DFT results

transition-state theory on optB88-vdW//r2SCAN+rVV10 predicts that the reaction O-H* + Ru(EtCp)2 → O-Ru(EtCp)* + EtCpH (Ru(EtCp)2 = bis(ethylcyclopentadienyl)ruthenium) at a full inhibitor layer of CF3COOH (bound by CF3COOH + OH* → C2O2F3* + H2O; 3.4 per nm²), less one molecule per cell, on amorphous SiO₂ with 4.1 OH/nm² (1.45 nm² supercell, gas pressure 10 Pa) (remark: not checked against measurements; one patch of a glass that a learned potential made; the separated products may be too high; the slab has a lower form; with estimated vibrations) has a 250 °C desorption rate constant of the gaseous product, as log10(k/s⁻¹) of 11.5.